Computed values

r2SCAN+rVV10 run on Sc3Se2S in Cmcm (remark: doubtful: it includes the strain energy of another functional's geometry) finished: mixing energy relative to ScS and ScSe in the P63/mmc structure = 9.099 meV per atom